Computed values

LDA run on Sc2PBi in P63/mmc, +1.5% (11-20) biaxial strain (remark: doubtful: it relaxed to a cell whose proportions differ from the given one's by over 8%) finished: calculated band-gap energy = 0.00 eV
HSE06 run on BeGeP2 in I-42d finished: calculated band-gap energy = 1.64 eV
evGW0@PBEsol run on In2Cu2SO3 in Cm finished: calculated band-gap energy = 1.06 eV
GGA-PBEsol run on Hg4BeTe5 in I-4 finished: calculated band-gap energy = 0.00 eV
r²SCAN run on TiPbTeO6 in P312 finished: calculated band-gap energy = 1.85 eV
revTPSS run on Ag2CaPbCl6 in R3 finished: calculated band-gap energy = 3.01 eV
PBEsol+DMFT run on ZnNiCoFeN in Pmmm finished: calculated band-gap energy = 0.00 eV
r²SCAN run on ordered Sn0.25Si0.25Ge0.5 in P3m1, +2% (0001) biaxial strain finished: calculated band-gap energy = 0.00 eV
LDA run on ZnBa2 in I4/mcm finished: calculated band-gap energy = 0.00 eV
GGA-PBEsol run on Li2Al2SeS3 in C2 finished: calculated band-gap energy = 3.20 eV
WC run on TiSiO4 in I41/a finished: calculated band-gap energy = 2.53 eV
r²SCAN run on AlNi2Mo in P63/mmc finished: calculated band-gap energy = 0.00 eV
HSE06 run on ordered Sr0.5Ca0.5WO4 in I-4 finished: calculated band-gap energy = 5.86 eV
HSE06 run on MgSr2BaSi2O8 in P-3m1 finished: calculated band-gap energy = 6.66 eV
HSE06 run on MgScIrPb in F-43m, on the lattice of MgScIrSn finished: calculated band-gap energy = 0.65 eV
r2SCAN+SOC run on AuAg9 in P4/mmm finished: calculated band-gap energy = 0.00 eV